Computed values

BiAlF6 (R-3), Sn substituting for Bi, 1 in 4 | r2SCAN+rVV10 | net spin moment of the cell 1 μB | largest spin moment on one atom 0.304 μB